DFT results

1. lead manganite (PbMnO3) (C2/c), neutral oxygen monovacancy, under oxygen-rich conditions: DFT-r2SCAN energy of formation 2.0 eV
2. LuWO4 (P-1): DFT-HSE06 total magnetic moment per atom 0.0 μ_B/atom
3. CsCl-type TmCd (Pm-3m), (111) face: DFT-r2SCAN specific surface energy 1.3 J/m2
4. Ir3Si2 (P-3m1), (01-11) face: the study of adsorption in HSE06+D4 (starting from r2SCAN's structures) adsorption energy of hydrogen from HSE06 with the D4 dispersion correction -0.68 eV, E_ads of CO (HSE06+D4) -2.28 eV, HSE06-D4 adsorption energy of H relative to that of CO 1.59 eV